First-principles data

When Ba2InNbO6 (space group Fm-3m) is calculated with DFT-r2SCAN, the cell volume per atom is 14 Å^3/atom.
We ran DFT-HSE06 on CuMg30AlO32 (space group P4/mmm) and found that its cell volume per atom is 9 Å^3/atom.
When Ag2CdSnTe4 (space group I-4) is calculated with DFT-r2SCAN, the cell volume per atom is 34 Å^3/atom.
We ran DFT-r2SCAN on HfZrMo4 (space group F-43m) and found that its cell volume per atom is 18 Å^3/atom.
When HgCdTe2 (space group R3m) is calculated with vdW-DF3-opt2, the cell volume per atom is 35 Å^3/atom.
We ran DFT-r2SCAN on Tb3GaTe2 (space group Immm, orthorhombic) and found that its cell volume per atom is 28 Å^3/atom.
We ran DFT (LDA) on InSb2Te (space group P4/mmm, tetragonal) and found that its cell volume per atom is 28 Å^3/atom.
We ran DFT-r2SCAN on Ag2SnSeS2 (space group Cmc21, orthorhombic) and found that its cell volume per atom is 26 Å^3/atom.
We ran DFT-HSE06 on Cd2ZrO4 (space group P4322, tetragonal) and found that its cell volume per atom is 14 Å^3/atom.
When Ca3Al3N5 (space group P-1, triclinic) is calculated with r²SCAN+rVV10, the cell volume per atom is 13 Å^3/atom.
We ran DFT-r2SCAN on Ta3Ge (space group I-4) and found that its cell volume per atom is 17 Å^3/atom.
We ran DFT-PBEsol on Ho5S7 (space group C2/m, monoclinic) and found that its cell volume per atom is 22 Å^3/atom.